Simulation summary

DFT-r2SCAN run on TiBe2Ca3Si2As6O20 (space group #165) finished: 3d-projected electron count per Ti site in the occupied bands = 1.9, occupied Ti 3d band center relative to the valence band maximum = -3.80 eV, 3p-projected electron count per Si site in the occupied bands = 0.9, occupied Si 3p band center relative to the valence band maximum = -5.16 eV, 4s-projected electron count per As site in the occupied bands = 1.3, occupied As 4s band center relative to the valence band maximum = -7.01 eV
DFT-r2SCAN run on Zn2IrSr (space group #160) finished: 5d-projected electron count per Ir site in the occupied bands = 8.8, iridium 5d band centre (filled states only, Fermi level at zero) = -2.13 eV, 3d-projected electron count per Zn site in the occupied bands = 10, zinc 3d band centre (filled states only, Fermi level at zero) = -7.35 eV
r2SCAN+rVV10 run on ordered RbI0.2Br0.8 (space group #71) finished: 4p-projected electron count per Rb site in the occupied bands = 6.0, occupied Rb 4p band center relative to the valence band maximum = -9.17 eV, 5p-projected electron count per I site in the occupied bands = 5.7, occupied I 5p band center relative to the valence band maximum = -0.36 eV, 4p-projected electron count per Br site in the occupied bands = 5.8, occupied Br 4p band center relative to the valence band maximum = -0.80 eV
DFT-r2SCAN run on UGd2O6 (space group #71) finished: 5d-projected electron count per Gd site in the occupied bands = 1.1, occupied Gd 5d band center relative to the valence band maximum = -2.93 eV, 4f-projected electron count per Gd site in the occupied bands = 7.1, occupied Gd 4f band center relative to the valence band maximum = -2.25 eV, 6d-projected electron count per U site in the occupied bands = 1.5, occupied U 6d band center relative to the valence band maximum = -3.79 eV
r2SCAN+U run on Sc2V2O7 (space group C2/m) finished: 3d-projected electron count per Sc site in the occupied bands = 1.1, occupied Sc 3d band center relative to the valence band maximum = -4.90 eV, 3d-projected electron count per V site in the occupied bands = 3.0, occupied V 3d band center relative to the valence band maximum = -4.12 eV, 2p-projected electron count per O site in the occupied bands = 4.9, occupied O 2p band center relative to the valence band maximum = -4.52 eV
DFT-r2SCAN run on Pt2CoY6 (space group #14) finished: 4d-projected electron count per Y site in the occupied bands = 2.0, yttrium 4d band centre (filled states only, Fermi level at zero) = -1.91 eV, 3d-projected electron count per Co site in the occupied bands = 8.0, cobalt 3d band centre (filled states only, Fermi level at zero) = -1.79 eV, 5d-projected electron count per Pt site in the occupied bands = 9.0, platinum 5d band centre (filled states only, Fermi level at zero) = -3.74 eV
r2SCAN+rVV10 run on AuAgRb4As2 (space group #12) finished: 4s-projected electron count per As site in the occupied bands = 1.8, occupied As 4s band center relative to the valence band maximum = -9.73 eV, 4p-projected electron count per As site in the occupied bands = 4.5, occupied As 4p band center relative to the valence band maximum = -1.29 eV
r2SCAN+rVV10 run on Co(CH4N2S)2(SCN)2 (space group #2) finished: 3d-projected electron count per Co site in the occupied bands = 7.3, occupied Co 3d band center relative to the valence band maximum = -2.18 eV, 2p-projected electron count per C site in the occupied bands = 2.0, occupied C 2p band center relative to the valence band maximum = -5.53 eV, 2p-projected electron count per N site in the occupied bands = 4.0, occupied N 2p band center relative to the valence band maximum = -5.84 eV
DFT-r2SCAN run on Y6Ru2In (space group Immm) finished: 4d-projected electron count per Y site in the occupied bands = 1.9, yttrium 4d band centre (filled states only, Fermi level at zero) = -1.57 eV, 4d-projected electron count per Ru site in the occupied bands = 7.6, ruthenium 4d band centre (filled states only, Fermi level at zero) = -1.98 eV, 5s-projected electron count per In site in the occupied bands = 1.2, indium 5s band centre (filled states only, Fermi level at zero) = -5.73 eV
DFT-r2SCAN run on SrIr4Ga2Ge4 (space group I-42m) finished: 5d-projected electron count per Ir site in the occupied bands = 8.1, occupied Ir 5d band center relative to the valence band maximum = -3.09 eV, 4s-projected electron count per Ga site in the occupied bands = 1.3, occupied Ga 4s band center relative to the valence band maximum = -6.14 eV, 4p-projected electron count per Ga site in the occupied bands = 2.0, occupied Ga 4p band center relative to the valence band maximum = -3.51 eV
DFT-r2SCAN run on Zn6Sc5La (space group #71) finished: 5d-projected electron count per La site in the occupied bands = 3.3, lanthanum 5d band centre (filled states only, Fermi level at zero) = -1.75 eV, 4f-projected electron count per La site in the occupied bands = 0.2, lanthanum 4f band centre (filled states only, Fermi level at zero) = -1.08 eV, 3d-projected electron count per Sc site in the occupied bands = 2.1, scandium 3d band centre (filled states only, Fermi level at zero) = -1.49 eV
DFT-r2SCAN run on Ga3ZnY4 (space group #44) finished: 4p-projected electron count per Ga site in the occupied bands = 2.6, gallium 4p band centre (filled states only, Fermi level at zero) = -1.79 eV
DFT-r2SCAN run on Ga8CoGd2 (space group #123) finished: 4s-projected electron count per Ga site in the occupied bands = 1.1, gallium 4s band centre (filled states only, Fermi level at zero) = -6.32 eV, 4p-projected electron count per Ga site in the occupied bands = 1.9, gallium 4p band centre (filled states only, Fermi level at zero) = -3.43 eV
DFT-r2SCAN run on Co6Mn6Hf (space group #71) finished: 5d-projected electron count per Hf site in the occupied bands = 3.2, hafnium 5d band centre (filled states only, Fermi level at zero) = -2.36 eV, 3d-projected electron count per Mn site in the occupied bands = 5.7, manganese 3d band centre (filled states only, Fermi level at zero) = -2.30 eV, 3d-projected electron count per Co site in the occupied bands = 7.8, cobalt 3d band centre (filled states only, Fermi level at zero) = -2.59 eV
DFT-r2SCAN run on cubic Rb2GeF6 (space group Fm-3m) finished: 4p-projected electron count per Rb site in the occupied bands = 6.0, occupied Rb 4p band center relative to the valence band maximum = -6.25 eV, 4s-projected electron count per Ge site in the occupied bands = 0.5, occupied Ge 4s band center relative to the valence band maximum = -5.91 eV, 4p-projected electron count per Ge site in the occupied bands = 0.7, occupied Ge 4p band center relative to the valence band maximum = -3.19 eV
DFT-r2SCAN run on GaTiCu2 (space group #216) finished: 3d-projected electron count per Cu site in the occupied bands = 9.7, copper 3d band centre (filled states only, Fermi level at zero) = -3.57 eV, 3d-projected electron count per Ti site in the occupied bands = 3.1, titanium 3d band centre (filled states only, Fermi level at zero) = -2.17 eV, 4s-projected electron count per Ga site in the occupied bands = 1.3, gallium 4s band centre (filled states only, Fermi level at zero) = -7.31 eV
DFT-r2SCAN run on Zn2RhCa2 (space group #71) finished: 4d-projected electron count per Rh site in the occupied bands = 9.0, rhodium 4d band centre (filled states only, Fermi level at zero) = -1.88 eV, 3d-projected electron count per Zn site in the occupied bands = 10, zinc 3d band centre (filled states only, Fermi level at zero) = -7.30 eV
DFT-r2SCAN run on MgCaBa4 (space group #123) finished: 5p-projected electron count per Ba site in the occupied bands = 6.0, barium 5p band centre (filled states only, Fermi level at zero) = -14.61 eV
DFT-r2SCAN run on Au3La3Si2 (space group #63) finished: 5d-projected electron count per La site in the occupied bands = 2.1, lanthanum 5d band centre (filled states only, Fermi level at zero) = -2.50 eV, 4f-projected electron count per La site in the occupied bands = 0.2, lanthanum 4f band centre (filled states only, Fermi level at zero) = -1.91 eV, 5d-projected electron count per Au site in the occupied bands = 9.5, gold 5d band centre (filled states only, Fermi level at zero) = -5.11 eV
DFT-r2SCAN run on Sn4Au4Ba (space group #12) finished: 5p-projected electron count per Sn site in the occupied bands = 2.8, tin 5p band centre (filled states only, Fermi level at zero) = -3.25 eV
DFT-r2SCAN run on BiNaO2 (space group #15) finished: 6s-projected electron count per Bi site in the occupied bands = 1.6, occupied Bi 6s band center relative to the valence band maximum = -8.64 eV, 6p-projected electron count per Bi site in the occupied bands = 1.5, occupied Bi 6p band center relative to the valence band maximum = -3.57 eV, 2p-projected electron count per O site in the occupied bands = 5.1, occupied O 2p band center relative to the valence band maximum = -2.45 eV
DFT-r2SCAN run on Fe5Y12C15 (space group #189) finished: 4d-projected electron count per Y site in the occupied bands = 1.9, yttrium 4d band centre (filled states only, Fermi level at zero) = -3.19 eV, 3d-projected electron count per Fe site in the occupied bands = 6.6, iron 3d band centre (filled states only, Fermi level at zero) = -2.95 eV, 2p-projected electron count per C site in the occupied bands = 3.3, carbon 2p band centre (filled states only, Fermi level at zero) = -3.66 eV
DFT-r2SCAN run on La5Ru2Sb (space group I4/mcm) finished: 5s-projected electron count per Sb site in the occupied bands = 1.5, antimony 5s band centre (filled states only, Fermi level at zero) = -9.43 eV, 5p-projected electron count per Sb site in the occupied bands = 3.7, antimony 5p band centre (filled states only, Fermi level at zero) = -2.71 eV
DFT-r2SCAN run on IrRhCaP2 (space group #154) finished: 4d-projected electron count per Rh site in the occupied bands = 8.3, occupied Rh 4d band center relative to the valence band maximum = -3.34 eV, 5d-projected electron count per Ir site in the occupied bands = 8.1, occupied Ir 5d band center relative to the valence band maximum = -3.80 eV, 3p-projected electron count per P site in the occupied bands = 3.7, occupied P 3p band center relative to the valence band maximum = -4.72 eV